First-principles data

When regular As-As bond + H, near the Al2O3/In0.5Ga0.5As(001) interface, As-terminated (1.2 Å into the In0.5Ga0.5As from interface 2, the lower As-terminated (001) face of In0.5Ga0.5As against Al2O3) is calculated with DFT-r2SCAN (remark: one site in one model; a lower state of another sort isn't counted; includes a wider rearrangement of the stack; not checked against measurements), the detachment energy of hydrogen as a free atom, with the charge state staying at 0 is 2.20 eV.
We ran DFT-HSE06 on an O vacancy with added H near the interface of amorphous ZrO2 on amorphous Al2O3 (0.9 Å into the amorphous Al2O3 from interface 1) (remark: one site in one model; includes a wider rearrangement of the stack; a nearby site is lower; a lower state of another sort isn't counted; not checked against measurements) and found that its detachment energy of hydrogen as a free atom, with the charge state staying at +1 is 3.57 eV.